Simulation summary

| Compound | Space group | Theory | Result |
|---|---|---|---|
| Ba2SrZn2Ge2 | #166 | r²SCAN+rVV10 | M_tot (monolayer) 1.96 μB per formula unit; vertical distance between the top and bottom atoms of a layer 9.08 Å; relaxation strain of the exfoliated layer 0.3 %; d_interlayer (bulk) 13.44 Å; shortest interatomic distance between layers 4.96 Å |
| VS2 | #186 | r²SCAN+rVV10 | M_tot (monolayer) 1 μB per formula unit; vertical distance between the top and bottom atoms of a layer 2.85 Å; relaxation strain of the exfoliated layer 0.0 %; d_interlayer (bulk) 5.84 Å; shortest interatomic distance between layers 3.54 Å |
| AgVI4 | #12 | r²SCAN+U+rVV10 | M_tot (monolayer) 2 μB per formula unit; vertical distance between the top and bottom atoms of a layer 3.35 Å; relaxation strain of the exfoliated layer -0.2 %; d_interlayer (bulk) 6.57 Å; shortest interatomic distance between layers 4.12 Å |
| Ba2MgGa | #160 | r²SCAN+rVV10 | M_tot (monolayer) 0.51 μB per formula unit; vertical distance between the top and bottom atoms of a layer 4.31 Å; relaxation strain of the exfoliated layer -0.5 %; d_interlayer (bulk) 8.18 Å; shortest interatomic distance between layers 4.79 Å |
| BaSrPt | #156 | r²SCAN+rVV10 | M_tot (monolayer) 0.32 μB per formula unit; vertical distance between the top and bottom atoms of a layer 3.21 Å; relaxation strain of the exfoliated layer 0.5 %; d_interlayer (bulk) 7.28 Å; shortest interatomic distance between layers 4.73 Å |
| GeIrS4 | #12 | r²SCAN+rVV10 | M_tot (monolayer) 0.70 μB per formula unit; vertical distance between the top and bottom atoms of a layer 2.65 Å; d_interlayer (bulk) 5.38 Å; shortest interatomic distance between layers 3.36 Å |
| MnTaS4 | #31 | r²SCAN+rVV10 | M_tot (monolayer) 2.93 μB per formula unit; vertical distance between the top and bottom atoms of a layer 3.16 Å; relaxation strain of the exfoliated layer 0.0 %; d_interlayer (bulk) 5.86 Å; shortest interatomic distance between layers 3.40 Å |
| CrTa2Se6 | #12 | r²SCAN+rVV10 | M_tot (monolayer) 2.51 μB per formula unit; vertical distance between the top and bottom atoms of a layer 3.14 Å; relaxation strain of the exfoliated layer 0.0 %; d_interlayer (bulk) 6.35 Å; shortest interatomic distance between layers 3.78 Å |
| CuB2C8N8 | #12 | r²SCAN+rVV10 | M_tot (monolayer) 1 μB per formula unit; vertical distance between the top and bottom atoms of a layer 9.83 Å; d_interlayer (bulk) 5.88 Å; shortest interatomic distance between layers 2.97 Å |
| Ag(NO3)2 | #14 | r²SCAN+rVV10 | M_tot (monolayer) 1 μB per formula unit; vertical distance between the top and bottom atoms of a layer 4.13 Å; d_interlayer (bulk) 4.16 Å; shortest interatomic distance between layers 2.73 Å |
| SrEuH2I2 | #99 | r²SCAN+rVV10 | M_tot (monolayer) 7 μB per formula unit; vertical distance between the top and bottom atoms of a layer 5.76 Å; relaxation strain of the exfoliated layer -1.4 %; d_interlayer (bulk) 8.38 Å; shortest interatomic distance between layers 4.14 Å |
| NiS2O6F2 | P-3 | r²SCAN+U+rVV10 | M_tot (monolayer) 2 μB per formula unit; vertical distance between the top and bottom atoms of a layer 6.20 Å; relaxation strain of the exfoliated layer -0.3 %; d_interlayer (bulk) 6.68 Å; shortest interatomic distance between layers 2.87 Å |
| RhSnS4 | C2/m | r²SCAN+rVV10 | M_tot (monolayer) 0.74 μB per formula unit; vertical distance between the top and bottom atoms of a layer 2.83 Å; d_interlayer (bulk) 5.35 Å; shortest interatomic distance between layers 3.36 Å |
| CrAsTe4 | #10 | r²SCAN+rVV10 | M_tot (monolayer) 2.13 μB per formula unit; vertical distance between the top and bottom atoms of a layer 3.31 Å; d_interlayer (bulk) 5.79 Å; shortest interatomic distance between layers 3.26 Å |
| NpBr2F | R3m | r²SCAN+rVV10 | M_tot (monolayer) 4 μB per formula unit; vertical distance between the top and bottom atoms of a layer 3.90 Å; relaxation strain of the exfoliated layer 0.0 %; d_interlayer (bulk) 6.97 Å; shortest interatomic distance between layers 3.90 Å |
| Ba8Pt3Cu | #166 | r²SCAN+rVV10 | M_tot (monolayer) 1.06 μB per formula unit; vertical distance between the top and bottom atoms of a layer 3.31 Å; relaxation strain of the exfoliated layer 0.3 %; d_interlayer (bulk) 7.46 Å; shortest interatomic distance between layers 4.82 Å |
| CrOBr | #59 | r²SCAN+U+rVV10 | M_tot (monolayer) 3 μB per formula unit; vertical distance between the top and bottom atoms of a layer 5.34 Å; relaxation strain of the exfoliated layer 0.0 %; d_interlayer (bulk) 8.22 Å; shortest interatomic distance between layers 3.84 Å |
| Mn3VCl8 | #166 | r²SCAN+U+rVV10 | M_tot (monolayer) 12 μB per formula unit; vertical distance between the top and bottom atoms of a layer 2.80 Å; relaxation strain of the exfoliated layer 0.0 %; d_interlayer (bulk) 5.83 Å; shortest interatomic distance between layers 3.68 Å |
| YbYCl6 | #5 | r²SCAN+rVV10 | M_tot (monolayer) 1 μB per formula unit; vertical distance between the top and bottom atoms of a layer 2.91 Å; d_interlayer (bulk) 5.86 Å; shortest interatomic distance between layers 3.67 Å |